Simulation summary

PBEsol on r2SCAN+rVV10 geometries run on free-standing (-111) slab of monoclinic (P21/c) HfO2 with 6 cation layers, bare, doped with 1 N for O and 1 F for O per 44 Å² cell, dopants in the second cation layer (remark: not checked against measurements) finished: solution energy (taking up HF and NH3 and giving off H2O) = 1.534 eV per N, doping-induced change in the vacuum level difference (dopant-side surface minus opposite surface) = 0.08 eV